Crystal, Case, Method, Remark, (+1/0) charge transition level above the a-InGaZnO₄ VBM [eV]
H_i near the a-SiO₂/a-InGaZnO₄ interface, "amorphous InGaZnO₄ layer, 1.9 Å away from interface 2, bonded to 1 oxygen when the charge is +1 and to 1 zinc when it is -1", HISS, "one site in one model; one charge is only metastable; the H stays a proton, with its electrons on the stack's own atoms; the same calculation in HSE06 missed its lab check", 4.90
an O vacancy with added N near the interface of amorphous Al2O3 on amorphous InGaZnO4, 1.2 Å into the amorphous Al2O3 from interface 1, HISS, one site in one model; a metastable level in HSE06; the glass itself may hold the carrier; includes a wider rearrangement of the stack; the same calculation in HSE06 missed its lab check, 0.93